| compound | symmetry | theory | remark | net magnetic moment μ [μB per atom] |
|---|---|---|---|---|
| Ni₂BeSi₂ | P4/mmm | r2SCAN | - | 0.00 |
| MgAl2SiSb4 | I-4 | r2SCAN+rVV10 | - | 0.00 |
| (H3O)2(N2O5)(NO3)2 | P-1 | r2SCAN+rVV10 | - | 0.00 |
| PbBi2O4 | C2/m | r2SCAN+rVV10 | - | 0.00 |
| Er₆MnAl₅O₁₈ | P1̄ | r2SCAN0 | 4f moments left out; the magnetic order is undecided | 0.13 |
| AlTiNbO₆ | I4 | r2SCAN | - | 0.00 |
| KLaTe₂ | I4/mcm | r2SCAN+rVV10 | - | 0.00 |
| V5MnBeSi | Pmm2 | r2SCAN | - | 0.00 |
| LiMoO₂ | R3̄m | r2SCAN+U | - | 0.00 |
| NiRu3IrPt2 | Pnma | r2SCAN | the magnetic order is undecided | 0.20 |
| Mo20FeSi42 | Immm | r2SCAN | the magnetic order is undecided | 0.03 |
| In₇As₅Te₃ | Cc | r2SCAN+rVV10 | - | 0.00 |